Calculated properties

Compound & System & Method & Remark & Result \\
\hline
non-crystalline InGaZnO$_{4}$ formed by cooling at 270 kelvin per picosecond & In atom (with a share of the trapped electrons; neighbours O at 2.14, 2.20, 2.23 and 2.23 Å; nearest metal Zn at 2.58 Å; 1.97 Å from the defect) at an O vacancy holding one H (charge -1; as H on metal; the missing O was bonded to 1 In, 1 Ga and 1 Zn; nearest metals Zn at 1.6 Å, In at 2.0 Å, Ga at 2.5 Å, Zn at 3.1 Å and Zn at 3.5 Å) & r2SCAN & not checked against measurements; a learned potential made the glass; it may ionize in a larger cell; metals trap two of the electrons, and in HSE06 such forms are almost never as stable as charge +1; includes a lasting rearrangement of the glass; without the cell's charged background, about 0.2 eV higher per unit of positive charge; with the core hole its sign may differ & initial-state In 1s binding-energy shift (relative to its element's mean in the defect-free film) -0.25 eV; initial-state In 1s binding-energy shift (relative to the same atom without the defect) 0.10 eV \\
amorphous oxide with a metal composition of In:Ga:Zn = 10:1:1 & In atom (neighbours O at 2.04, 2.08, 2.23, 2.23, 2.27 and 2.52 Å; nearest metal In at 3.11 Å), defect-free quenched configuration #3 & r2SCAN & not checked against measurements; a learned potential made the glass & initial-state In 1s binding-energy shift (relative to its element's mean in the defect-free film) -0.16 eV \\